At the DFT-PBE level, Co₆PdPtSi₈ [R3] shows a volume of 11.8 Å³/atom.
According to DFT-r2SCAN, CdZn3S3Se [R3m] has an energy of formation of -0.88 eV/atom.
According to HSE06@PBE, a (010)-oriented surface of Ga₂AlPAs₂ [Imm2] (5.9 Å film) has an electron affinity of 4.83 eV.
At the revTPSS level, an isolated sheet of 1T-SnSSe (4 layers) (remark: doubtful) shows an electron affinity of 5.06 eV.
According to DFT-PBEsol, Ge substituting for Si in MnP-type NiSi [Pnma] (1 in 16) has a substitution energy of 0.52 eV.
At the DFT-r2SCAN level, an isolated sheet of BiSc₂SbTe₆ (remark: doubtful) shows an electron affinity of 4.30 eV.
According to DFT-r2SCAN, the (11-20) surface of ilmenite CdSnO3 [R-3] (5.5 Å film) has an electron affinity of 5.10 eV.
According to PBE+D3, an isolated sheet of tetragonal SnO (1 layer) has an energy of formation of -1.12 eV/atom.
At the DFT-PBE level, MgZnSi₂O₆ [R3] shows a mean electron mass of 0.37 m_e.
According to DFT-PBE, cubic BaTiO3 [Pm-3m] has an energy of formation of -3.09 eV/atom. Experiment gives BaTiO3 (P4mm) a formation enthalpy of -394.8 kcal/mol, or -3.424 eV/atom.
At the DFT-PBE level, BaCaZr₂O₆ [Imm2] shows a volume of 14.2 Å³/atom.
According to DFT-PBEsol, a neutral C interstitial in ThAl3 [P63/mmc] (24-atom cell, Th-rich) has a defect formation energy of 0.89 eV.
At the PBEsol0 level, Cd₂Zn₄S₃Te₃ [Cm] shows a calculated band gap of 2.01 eV.
At the PBE+D3 level, a (010)-oriented surface of Ga₃PAs₂ [Imm2] (17.8 Å film) shows a surface energy of 0.77 J/m2.
According to DFT-PBEsol, Sn-site Al (Al(Sn)) (site 1 of 2) in HfSn₂SiO₈ [Cmm2] (1 in 8) has a lattice constant a of 6.522 Å, a lattice constant b of 6.547 Å, a lattice constant c of 6.133 Å, a mean distance from the doped site to its 6 nearest neighbours of 1.972 Å and a change in volume per atom of -1.490 %.
At the DFT-PBE level, an isolated sheet of HfZrP₂Cl₂ shows a calculated band gap of 1.20 eV.
At the PET-OMAD-S (machine-learned potential) level, Mg₄Ge₂SnSiN₈ [P1] shows a volume of 12.0 Å³/atom.
At the DFT-r2SCAN level, a (010)-oriented surface of TaNbAsP [Imm2] (6.8 Å film) shows a density of states within about 0.2 eV of the Fermi level of 0.506 states/eV per atom.
At the PBE0@PBE level, In-site Al (Al(In)) (site 3 of 4) in In₂SeS [P3m1] (1 in 16) shows a calculated widest gap near the Fermi level of 1.951 eV and a calculated gap between filled and empty levels of 1.951 eV.
According to DFT (LDA), an isolated sheet of MoSeTe [P6₃mc] (3 layers) has a cleavage energy of 0.32 J/m2.
At the DFT-PBEsol level, a neutral O vacancy (V(O)) (site 1 of 2) in Al₃GaO₆ [R3] (40-atom cell) shows a mean outward shift of the defect site's first shell of neighbours of -0.032 Å and a largest shift of a host atom of 0.151 Å.
According to DFT-PBE, a (112̄0)-oriented surface of MnZnOS [P3m1] (3.6 Å film) has an ionization energy of 4.06 eV.
According to GLLB-SC, a (112̄0)-oriented surface of wurtzite GaAs (12.0 Å film) has a calculated band gap of 1.95 eV. As measured, bulk GaAs (zincblende, F-43m) has a band gap of 1.42 eV (298 K).
According to r2SCAN+D3(BJ), H₄MgCdO₄ [C2/m] (remark: doubtful: it includes the strain energy of another functional's geometry) has an energy of formation of -1.54 eV/atom.